First-principles data

tetragonal AuCuGeS4Zn [I-4] | r2SCAN (remark: doubtful: the cell and its end members may not have kept one structure) | energy of mixing ΔE_mix (reference states: Cu2ZnGeS4 and Au2ZnGeS4, both in space group I-4): 12.87 meV/atom